Task: estimate the GGA-PBEsol result for an ordered alloy formed by replacing 1 out of every 16 W atoms with Nb in W [Im-3m] (charge-neutral W15Nb cell with Pm-3m symmetry).
Answer: mean lattice constant a (of the host's cell) 3.160 Å

Q: What does RPBE give for an ordered alloy formed by replacing 1 out of every 8 Ti atoms with Mo in TiN [Fm-3m] (neutral Ti7MoN8 cell of symmetry Fm-3m)?
A: The mean lattice constant a (of the host's cell) is 4.281 Å.

Q: What does RPBE give for an ordered alloy formed by replacing 1 out of every 16 Si atoms with Te in Si [Fd-3m] (cell formula Si15Te, SG R3m, charge 0) (remark: a metastable form, as the cell has a lower one with no load)?
A: The mean lattice constant a (of the host's cell) is 5.556 Å, the mean cell angle α (of the host's cell) is 89.41 degrees, the mean cell angle β (of the host's cell) is 89.41 degrees and the mean cell angle γ (of the host's cell) is 89.41 degrees.

Q: What does r2SCAN meta-GGA give for an ordered alloy formed by replacing 1 out of every 16 Ru atoms with Ag in Ru [P63/mmc] (cell formula Ru15Ag, SG P-6m2, charge 0)?
A: The mean lattice constant a (of the host's cell) is 2.714 Å and the mean lattice constant c (of the host's cell) is 4.290 Å.